We ran LAK on r2SCAN geometries on an In atom (with a share of the trapped electrons; neighbours O at 2.15, 2.19 and 2.35 Å; H at 2.09 Å; nearest metal In at 2.75 Å; 1.44 Å from the defect) at an O vacancy holding one H (charge -1; as H on metal; the missing O was bonded to 3 In; nearest metals In at 1.4 Å, In at 2.1 Å, In at 2.3 Å, Zn at 2.9 Å and Zn at 3.3 Å) in amorphous multicomponent oxide with In, Ga and Zn cations in a mole ratio of 4:2:3 (remark: such values missed their lab check, which had only other elements; a learned potential made the glass; it may ionize in a larger cell; metals trap two of the electrons, and in HSE06 such forms are almost never as stable as charge +1) and found that its quadrupole coupling constant C_Q of ¹¹⁵In is 190 MHz and its EFG tensor asymmetry is 0.57.

We ran LAK on r2SCAN geometries on an In atom (bonded to 5 O; 3.42 Å from the defect) at an O vacancy holding two H (charge +2; as one H on metal and a hydroxyl; the missing O was bonded to 1 In, 1 Ga and 2 Zn; nearest metals Ga at 1.8 Å, In at 2.1 Å, Zn at 2.4 Å, Zn at 2.5 Å and In at 3.5 Å) in a-InGaZnO₄ (cooling rate 270 K/ps) (remark: such values missed their lab check, which had only other elements; a learned potential made the glass) and found that its quadrupole coupling constant C_Q of ¹¹⁵In is -97 MHz.

We ran r2SCAN with semicore states on an In atom (bonded to 4 O at 2.00 to 2.11 Å) (the lower in coupling of 2 such) in amorphous In-Ga-Zn oxide (In:Ga:Zn = 2:1:2) (defect-free, quenched sample 1) (remark: such values missed their lab check, which had only other elements; a learned potential made the glass) and found that its quadrupole coupling constant C_Q of ¹¹⁵In is -272 MHz.

When an In atom (bonded to 6 O at 2.03 to 2.36 Å) in am-In₂O₃ (no defects, quench #2) is calculated with r2SCAN with semicore states (remark: such values missed their lab check, which had only other elements; a learned potential made the glass), the quadrupole coupling constant C_Q of ¹¹⁵In is 189 MHz.

We ran DFT-r2SCAN on an In atom (with a share of the trapped electrons; neighbours O at 2.05, 2.10 and 2.15 Å; nearest metal In at 2.81 Å; 3.07 Å from the defect) at interstitial H (charge -1; as a hydroxyl; nearest metals In at 2.6 Å, In at 2.6 Å, Ga at 2.7 Å, Zn at 2.8 Å and In at 3.1 Å) in amorphous multicomponent oxide with In, Ga and Zn cations in a mole ratio of 3:1:2 (remark: such values missed their lab check, which had only other elements; a learned potential made the glass; it may ionize in a larger cell; metals trap two of the electrons, and in HSE06 such forms are almost never as stable as charge +1) and found that its quadrupole coupling constant C_Q of ¹¹⁵In is 222 MHz and its EFG tensor asymmetry is 0.84.

When an In atom (with a share of the trapped electrons; neighbours O at 2.10, 2.19, 2.30, 2.37 and 2.59 Å; nearest metal In at 2.90 Å; 1.7 Å from the defect) at an O vacancy (charge 0; the missing O was bonded to 2 In and 1 Ga; nearest metals In at 1.7 Å, In at 1.8 Å, Ga at 2.2 Å, In at 3.6 Å and Zn at 3.8 Å) in amorphous In-Ga-Zn oxide (In:Ga:Zn = 10:1:1) is calculated with DFT-r2SCAN (remark: such values missed their lab check, which had only other elements; a learned potential made the glass; it may ionize in a larger cell), the quadrupole coupling constant C_Q of ¹¹⁵In is -345 MHz and the EFG tensor asymmetry is 0.78.

When an In atom (bonded to 5 O at 2.07 to 2.31 Å) in amorphous In-Ga-Zn oxide (In:Ga:Zn = 5:1:3) (defect-free, quenched sample 2) is calculated with LAK on r2SCAN geometries (remark: such values missed their lab check, which had only other elements; a learned potential made the glass), the quadrupole coupling constant C_Q of ¹¹⁵In is -166 MHz.

When an In atom (bonded to 5 O at 2.09 to 2.21 Å) in amorphous In-Ga-Zn oxide (In:Ga:Zn = 3:1:1) (defect-free, quenched sample 1) is calculated with HSE06 on r2SCAN geometries (remark: such values missed their lab check, which had only other elements; a learned potential made the glass), the quadrupole coupling constant C_Q of ¹¹⁵In is -94 MHz.

When an In atom (bonded to 5 O; 3.73 Å from the defect) at an O vacancy holding two H (charge 0; as two H on metals; the missing O was bonded to 1 Ga and 3 Zn; nearest metals Zn at 1.7 Å, Zn at 1.9 Å, Zn at 1.9 Å, Ga at 2.4 Å and In at 3.5 Å) in amorphous multicomponent oxide with In, Ga and Zn cations in a mole ratio of 1:2:1 is calculated with HSE06 on r2SCAN geometries (remark: such values missed their lab check, which had only other elements; a learned potential made the glass; includes a lasting rearrangement of the glass), the quadrupole coupling constant C_Q of ¹¹⁵In is 124 MHz.

When an In atom (bonded to 5 O; to 4 O without the defect; 3.18 Å from the defect) at an O vacancy (charge +2; the missing O was bonded to 1 In and 3 Zn; nearest metals Zn at 1.8 Å, Zn at 2.4 Å, Zn at 2.5 Å, Zn at 2.9 Å and In at 3.2 Å) in amorphous multicomponent oxide with In, Ga and Zn cations in a mole ratio of 5:1:6 is calculated with DFT-r2SCAN (remark: such values missed their lab check, which had only other elements; a learned potential made the glass), the quadrupole coupling constant C_Q of ¹¹⁵In is -178 MHz and the EFG tensor asymmetry is 0.22.

When an In atom (bonded to 5 O; to 6 O without the defect; 3.66 Å from the defect) at interstitial H (charge -1; as H on metal; nearest metals Ga at 1.5 Å, Zn at 1.7 Å, Ga at 2.9 Å, Ga at 3.3 Å and Ga at 3.4 Å) in amorphous multicomponent oxide with In, Ga and Zn cations in a mole ratio of 1:4:1 is calculated with DFT-r2SCAN (remark: such values missed their lab check, which had only other elements; a learned potential made the glass; usually not the lowest form at this charge), the quadrupole coupling constant C_Q of ¹¹⁵In is -102 MHz and the EFG tensor asymmetry is 0.49.

When an In atom (bonded to 6 O at 2.06 to 2.55 Å) in amorphous multicomponent oxide with In, Ga and Zn cations in a mole ratio of 1:1:4 (no defects, quench #3) is calculated with DFT-r2SCAN (remark: such values missed their lab check, which had only other elements; a learned potential made the glass; the sign means little, as η is near 1), the quadrupole coupling constant C_Q of ¹¹⁵In is -232 MHz and the EFG tensor asymmetry is 0.98.